| Crystal | Space group | Case | Method | Density of states effective mass of holes calculated with the HSE06 hybrid functional [m0] |
|---|---|---|---|---|
| tetragonal CaBePF | No. 129 | - | HSE06 with spin-orbit coupling where it matters, at 300 K | 2.24 |
| Ag2MgSn2Cl8 | P-1 | - | HSE06 with spin-orbit coupling where it matters, at 300 K | 2.83 |
| cubic Mg2C | No. 225 | - | HSE06 with spin-orbit coupling where it matters, at 300 K | 5.66 |
| ZnBeTe2 | Pna21 | carriers: holes | HSE06 with spin-orbit coupling where it matters, at 300 K | 0.41 |
| rhombohedral MgHfN2 | No. 166 | - | HSE06 with spin-orbit coupling where it matters, at 300 K | 0.79 |
| orthorhombic ZnAl2GeN4 | No. 31 | - | HSE06 with spin-orbit coupling where it matters, at 300 K | 2.59 |
| tetragonal CdZn2BeTe4 | No. 121 | - | HSE06 with spin-orbit coupling where it matters, at 300 K | 0.62 |
| orthorhombic ordered BeTe0.25Se0.75 | No. 31 | carriers: holes | HSE06 with spin-orbit coupling where it matters, at 300 K | 0.51 |
| Mg3ZnBeTe5 | P1 | carriers: holes | HSE06 with spin-orbit coupling where it matters, at 300 K | 0.82 |
| Cu2HgGeTeS3 | Cm | - | HSE06 with spin-orbit coupling where it matters, at 300 K | 0.77 |
| orthorhombic CdSiP2 | No. 33 | carriers: holes | HSE06 with spin-orbit coupling where it matters, at 300 K | 0.65 |
| rhombohedral Tl3AsO3 | No. 160 | - | HSE06 with spin-orbit coupling where it matters, at 300 K | 4.66 |
| orthorhombic AgScS2 | No. 62 | carriers: holes | HSE06 with spin-orbit coupling where it matters, at 300 K | 0.81 |
| cubic PbI2 | No. 227 | carriers: holes | HSE06 with spin-orbit coupling where it matters, at 300 K | 10.82 |
| triclinic ordered K1.75Li0.25Pb2O3 | No. 1 | carriers: holes | HSE06 with spin-orbit coupling where it matters, at 300 K | 0.34 |
| cubic Be3WN4 | No. 215 | - | HSE06 with spin-orbit coupling where it matters, at 300 K | 1.79 |
| Ca2Mg3ZnAs2P2 | Pm | carriers: holes | HSE06 with spin-orbit coupling where it matters, at 300 K | 0.58 |
| ZnBe3Se4 | Amm2 | - | HSE06 with spin-orbit coupling where it matters, at 300 K | 0.56 |
| Tl4In3AlS8 | Cc | carriers: holes | HSE06 with spin-orbit coupling where it matters, at 300 K | 0.52 |
| monoclinic AgCuMgSiTe3Se | No. 7 | - | HSE06 with spin-orbit coupling where it matters, at 300 K | 0.50 |
| orthorhombic Ga2S3 | No. 44 | - | HSE06 with spin-orbit coupling where it matters, at 300 K | 1.84 |
| orthorhombic Cd2BeSe3 | No. 36 | carriers: holes | HSE06 with spin-orbit coupling where it matters, at 300 K | 0.67 |
| SrCa2Pb4S7 | C2/m | carriers: holes | HSE06 with spin-orbit coupling where it matters, at 300 K | 0.86 |
| trigonal CaMg2As2 | No. 164 | - | HSE06 with spin-orbit coupling where it matters, at 300 K | 0.45 |
| ZnAl2P4H4 | I-4 | carriers: holes | HSE06 with spin-orbit coupling where it matters, at 300 K | 1.68 |
| AgGaSi3H2Br2Cl | P-1 | - | HSE06 with spin-orbit coupling where it matters, at 300 K | 1.16 |
| tetragonal AgZnBeAlTe4 | No. 82 | - | HSE06 with spin-orbit coupling where it matters, at 300 K | 0.57 |
| monoclinic BaPbS2 | No. 14 | - | HSE06 with spin-orbit coupling where it matters, at 300 K | 0.76 |
| hexagonal ordered BeSe0.5S0.5 | No. 186 | carriers: holes | HSE06 with spin-orbit coupling where it matters, at 300 K | 0.54 |